Task: estimate the HISS result for an As vacancy–F complex in the interface region of Al₂O₃ on the Ga-terminated (001) surface of GaAs (depth 1.7 Å in GaAs from interface 1, upper cation-terminated GaAs(001)/Al₂O₃ interface) (remark: one site in one model; a metastable level in HSE06; the same calculation in HSE06 missed its lab check).
Answer: (+2/+1) charge transition level above the VBM of GaAs 0.92 eV